First-principles data

According to vdW-DF2, BuOH adsorbed on bare Co(0001) (non-dissociative adsorption, θ = 1.19 nm⁻²) has a shortest O-Co bond length between adsorbate and surface of 2.27 Å.